Formula  Case  Functional  σn at ε = 18% [GPa]  σn at ε = 21% [GPa]  σn at ε = 24% [GPa]  σn at ε = 27% [GPa]  σn at ε = 27.75% [GPa]  σn at ε = 28.5% [GPa]
perfect crystal of bcc Mo  pulled normal to (310) at 0 K with the lateral lattice held and no shear, in its smallest cell, which allows no slip, tension positive  r2SCAN  41.1  41.7  42.1  42.4  42.4  42.3